Simulation summary

When K2ScTlI6 (R3, rhombohedral) is calculated with SCAN, the computed band gap is 2.56 eV.
We ran r2SCAN meta-GGA on Pt5Au (P4/mmm, tetragonal) and found that its lowest optical phonon at the zone centre (negative if imaginary) is 43.75 cm⁻¹.
When Sr4SnTe5 (I4/mmm, tetragonal) is calculated with GW (G0W0 from PBE), the computed band gap is 1.22 eV.
When K2ThBr6 (P-31m) (+2% uniaxial strain along [11-20], other dimensions held) is calculated with MS0, the computed band gap is 4.48 eV.
We ran GGA-PBEsol on TlMgGaI2Br4 (C2, monoclinic) (remark: without LO-TO splitting) and found that its top optical phonon is 245 cm⁻¹.
We ran HSE06 hybrid DFT on La2Pt4ZnAg3 (C222) and found that its density of states within about 0.2 eV of the Fermi level is 0.276 states/eV per atom.
We ran r²SCAN+D3(BJ) on LaAuSn (P6_3mc, hexagonal) (+2% biaxial strain in the (0001) plane, other dimensions held) and found that its computed band gap is 0.00 eV.
When InAl2N3 (P3m1, trigonal) is calculated with GGA-PBEsol, the lowest optical phonon at the zone centre (negative if imaginary) is 106.0 cm⁻¹, the mean lattice thermal conductivity at 300 K is 79.37 W/(m K), the lattice thermal conductivity across the c axis at 300 K is 98.03 W/(m K), the lattice thermal conductivity along the c axis at 300 K is 42.05 W/(m K) and the mean lattice thermal conductivity at 300 K with a single isotope of each element is 79.84 W/(m K).
We ran r²SCAN+SOC on Ti3VGa2N2 (P3m1, trigonal) and found that its energy of formation is -1.21 eV per atom.
When Ba2LaBiO6 (R-3, rhombohedral) is calculated with GGA-PBEsol, the lowest optical phonon at the zone centre (negative if imaginary) is 30.40 cm⁻¹, the mean electronic relative permittivity is 4.961, the long-wavelength refractive index (mean over directions) is 2.227 and the birefringence (extraordinary less ordinary index) is -0.042.
When Cu2HgSnSe2Te2 (Fmm2, orthorhombic) (-1% uniaxial strain along [010]) is calculated with r2SCAN meta-GGA, the lattice constant a is 8.494 Å, the lattice constant b is 8.599 Å, the lattice constant c is 11.98 Å, the density is 6.524 g/cm³, the mean distance to the nearest neighbour is 2.529 Å and the shortest distance from Cu to its first shell of neighbours is 2.446 Å.
We ran r2SCAN meta-GGA on Cs2CuCl (Cmcm, orthorhombic) and found that its energy of formation is -0.93 eV per atom.
When PtHgF6 (R-3) is calculated with GGA-PBEsol (remark: without LO-TO splitting), the top optical phonon is 579 cm⁻¹.
We ran HISS on La2Ga2AlAs5 (I-4m2, tetragonal) and found that its volume is 28.6 Å³ per atom.
When VCu3 (Pm-3m) (on the lattice of VIr3) is calculated with OFR2, the density of states within about 0.2 eV of the Fermi level is 0.612 states/eV per atom, the mean Fermi velocity is 3.809 10⁵ m/s, the spin polarisation near the Fermi level is 1.01 % and the largest spin moment on one atom is 2.286 μB.
When Nb3Si5As (C2, monoclinic) is calculated with DFT-LDA, the volume is 14.5 Å³ per atom.
We ran AM05 on SrClI (P4/nmm, tetragonal) and found that its computed smallest direct gap is 4.189 eV.
We ran MACE-MPA-0 (machine-learned potential) on ordered Ba5Mg0.5Cd0.5 (I4/mmm, tetragonal) and found that its elastic constant C44 is 7.62 GPa, its Poisson's ratio (Hill average) is 0.264, its longitudinal speed of sound in a polycrystal is 2.378 km/s, its transverse speed of sound in a polycrystal is 1.347 km/s and its elastic Debye temperature is 117.2 K.
When Cs3KRb2Au3Br3 (Cm, monoclinic) is calculated with GGA-PBEsol, the lowest optical phonon at the zone centre (negative if imaginary) is 29.29 cm⁻¹, the mean electronic relative permittivity is 3.240 and the long-wavelength refractive index (mean over directions) is 1.800.
When ordered Ti3Ni2In0.5Ga0.5 (I4/mmm, tetragonal) is calculated with r2SCAN meta-GGA, the density of states within about 0.4 eV of the Fermi level is 0.998 states/eV per atom, the highest zone-centre vibration of the computed cell is 317.6 cm⁻¹ and the energy of mixing from Ti3Ni2Ga and Ti3Ni2In in the P4/mmm structure is 10.59 meV/atom.
When InAlSe3 (C2/m) is calculated with rVV10, the energy of formation is -0.60 eV per atom.
We ran EAM (force field) on Mo5CuAl2 (P-4m2) and found that its lowest optical phonon at the zone centre (negative if imaginary) is 121.5 cm⁻¹.
When Ti3Mn (Immm, orthorhombic) is calculated with r2SCAN meta-GGA, the volume is 15.1 Å³ per atom.
We ran PET-MAD-S 1.6 (machine-learned potential) on Al3N2As (I-4m2) and found that its lowest optical phonon at the zone centre (negative if imaginary) is 158.4 cm⁻¹.